formula & symmetry & case & theory & remark & result \\
\hline
IrNi$_{3}$CuAl$_{5}$ & P4mm & neutral missing nickel atom (VNi) (next to 8 Al), calculated in a cell of 40 atoms & r2SCAN & - & density of electronic states g(E) within roughly 0.4 eV on either side of the Fermi level 0.306 states/eV per atom \\
FeNi$_{6}$Zn & P4/mmm & - & PBEsol & - & density of electronic states g(E) within roughly 0.4 eV on either side of the Fermi level 0.913 states/eV per atom; spin polarisation in the vicinity of the Fermi level -37.46 %; largest on-site spin moment 2.736 Bohr magnetons \\
MgAuBiTe3 & P21/m & Na substituting for Mg, 1 in 4 & LDA & - & density of electronic states g(E) within roughly 0.4 eV on either side of the Fermi level 0.125 states/eV per atom \\
MoCr$_{4}$Ir & F$\bar{4}$3m & gold incorporated on the iridium sublattice (AuIr), substitution level 1/4 & LDA & - & density of electronic states g(E) within roughly 0.4 eV on either side of the Fermi level 0.931 states/eV per atom \\
Fe4CoPd2Ni & P4/mmm & neutral Ni vacancy, 32-atom cell & r²SCAN+rVV10 & - & density of electronic states g(E) within roughly 0.4 eV on either side of the Fermi level 0.732 states/eV per atom; spin polarisation in the vicinity of the Fermi level -65.72 %; M$_{tot}$ per cell 60.63 Bohr magnetons; largest on-site spin moment 3.170 Bohr magnetons \\
BaGa & I4/mmm & neutral Ga vacancy, 64-atom cell & r2SCAN & doubtful: the cells may differ in a second way, such as a distortion that only some of them made, so their differences needn't come from the stated change & density of electronic states g(E) within roughly 0.4 eV on either side of the Fermi level 0.642 states/eV per atom \\
LaIr$_{2}$Ga$_{2}$ & P4/nmm & neutral missing iridium atom (VIr) (4-fold site), calculated in a cell of 30 atoms & PBEsol & - & density of electronic states g(E) within roughly 0.4 eV on either side of the Fermi level 0.580 states/eV per atom \\
MgV2O4 & I41/amd & Nb substituting for Mg, 1 in 4 & PBEsol & not the ground state; doubtful: the cells may differ in a second way, such as a distortion that only some of them made, so their differences needn't come from the stated change & density of electronic states g(E) within roughly 0.4 eV on either side of the Fermi level 0.640 states/eV per atom \\
Nb4ZnSi & P4/mcc & neutral Si vacancy, 24-atom cell & r2SCAN & - & density of electronic states g(E) within roughly 0.4 eV on either side of the Fermi level 0.756 states/eV per atom \\
Nb2Pt2S7Br & Cm & far pair & r²SCAN+D3(BJ) & doubtful: the average over energy may be far from the value at the Fermi level itself, and can even change the other way & density of electronic states g(E) within roughly 0.4 eV on either side of the Fermi level 0.362 states/eV per atom \\
NbSn3S8 & - & neutral Nb-on-Sn antisite (site 1 of 2) in a sheet, 36-atom cell & r2SCAN & - & density of electronic states g(E) within roughly 0.4 eV on either side of the Fermi level 0.175 states/eV per atom \\
VMo$_{3}$Ge$_{8}$ & Immm & - & MS2 & - & density of electronic states g(E) within roughly 0.4 eV on either side of the Fermi level 0.321 states/eV per atom \\
theta-Al$_{2}$Cu & - & lithium incorporated on the aluminum sublattice (LiAl), with 3.12% lithium & SCAN+rVV10 & - & density of electronic states g(E) within roughly 0.4 eV on either side of the Fermi level 0.322 states/eV per atom \\
SrCo$_{2}$C$_{2}$ & I4/mmm & nickel incorporated on the cobalt sublattice (NiCo), substitution level 1/10 & r2SCAN & - & density of electronic states g(E) within roughly 0.4 eV on either side of the Fermi level 0.284 states/eV per atom \\
Ti2MoSi2 & P4/mbm & neutral Mo vacancy, 40-atom cell & OFR2 & - & density of electronic states g(E) within roughly 0.4 eV on either side of the Fermi level 0.517 states/eV per atom \\
Ni$_{2}$Ge & P6$_{3}$/mmc & molybdenum incorporated on the germanium sublattice (MoGe), with 25% molybdenum & LDA & - & density of electronic states g(E) within roughly 0.4 eV on either side of the Fermi level 0.722 states/eV per atom \\
ZrCuGeAs & P4/nmm & silicon incorporated on the germanium sublattice (SiGe), with 25% silicon & PBEsol & - & density of electronic states g(E) within roughly 0.4 eV on either side of the Fermi level 0.224 states/eV per atom \\
Y$_{3}$Zn$_{2}$Ag & P$\bar{3}$m1 & - & LDA & - & density of electronic states g(E) within roughly 0.4 eV on either side of the Fermi level 0.943 states/eV per atom; ΔH$_{mix}$ relative to YAg (Pm$\bar{3}$m) and YZn (Pm$\bar{3}$m) 4.474 meV atom⁻¹ \\
IrAl$_{2}$O$_{6}$ & P4$_{2}$/mnm & neutral missing oxygen atom (VO) (site 2 of 2), calculated in a cell of 36 atoms & SCAN & - & density of electronic states g(E) within roughly 0.4 eV on either side of the Fermi level 0.408 states/eV per atom \\
NbW$_{2}$MoS$_{8}$ & Imm2 & - & r²SCAN+D3(BJ) & - & density of electronic states g(E) within roughly 0.4 eV on either side of the Fermi level 0.272 states/eV per atom \\
VNbGe2Sb2 & P4mm & point defect v_Nb^0, 24-atom cell & MS-B86bl & - & density of electronic states g(E) within roughly 0.4 eV on either side of the Fermi level 0.371 states/eV per atom \\
Mg2PtGaO6 & R3 & neutral Mg vacancy (site 1 of 2), 40-atom cell & r2SCAN & doubtful: the average over energy may be far from the value at the Fermi level itself, and can even change the other way & density of electronic states g(E) within roughly 0.4 eV on either side of the Fermi level 0.483 states/eV per atom \\
CaIrB & C2/m & tantalum incorporated on the calcium sublattice (TaCa), substitution level 1/12 & r2SCAN & - & density of electronic states g(E) within roughly 0.4 eV on either side of the Fermi level 0.304 states/eV per atom \\
Pt$_{3}$Al & P4/mbm & zinc incorporated on the platinum sublattice (ZnPt) (site 2 of 3), substitution level 1/24 & HSE06 & - & density of electronic states g(E) within roughly 0.4 eV on either side of the Fermi level 0.352 states/eV per atom \\
FeRh$_{2}$Pt & P4/mmm & neutral missing platinum atom (VPt), calculated in a cell of 32 atoms & PBEsol & - & density of electronic states g(E) within roughly 0.4 eV on either side of the Fermi level 1.070 states/eV per atom; spin polarisation in the vicinity of the Fermi level 8.14 %; M$_{tot}$ per cell 31.12 Bohr magnetons; largest on-site spin moment 3.129 Bohr magnetons \\
LaZrGe & P4/nmm & neutral zirconium-on-lanthanum antisite defect (ZrLa), calculated in a cell of 24 atoms & LDA & - & density of electronic states g(E) within roughly 0.4 eV on either side of the Fermi level 1.185 states/eV per atom \\
Mg$_{2}$LaCd$_{3}$ & Amm2 & - & BLYP & - & density of electronic states g(E) within roughly 0.4 eV on either side of the Fermi level 0.620 states/eV per atom \\
ordered Mg$_{1.5}$Cd$_{1.5}$La$_{4}$Ge & I4/mmm & - & PBEsol & - & density of electronic states g(E) within roughly 0.4 eV on either side of the Fermi level 0.960 states/eV per atom; ΔH$_{mix}$ relative to Mg$_{3}$La$_{4}$Ge (P4/mmm) and Cd$_{3}$La$_{4}$Ge (P4/mmm) 4.159 meV atom⁻¹ \\
ScMoNi$_{6}$ & Pmm2 & - & r2SCAN & - & density of electronic states g(E) within roughly 0.4 eV on either side of the Fermi level 0.814 states/eV per atom \\
PdHgRh$_{2}$O$_{6}$ & Cmmm & sulfur incorporated on the oxygen sublattice (SO) (2-fold site), substitution level 1/18 & LDA & - & density of electronic states g(E) within roughly 0.4 eV on either side of the Fermi level 0.632 states/eV per atom \\
Ta$_{4}$Cr$_{3}$ & P6/mmm & neutral missing tantalum atom (VTa) (15-fold site), calculated in a cell of 28 atoms & PBEsol & - & density of electronic states g(E) within roughly 0.4 eV on either side of the Fermi level 0.991 states/eV per atom \\
Ru$_{2}$Al$_{3}$ & I4/mmm & - & r²SCAN+D3(BJ)+SOC & - & density of electronic states g(E) within roughly 0.4 eV on either side of the Fermi level 0.292 states/eV per atom \\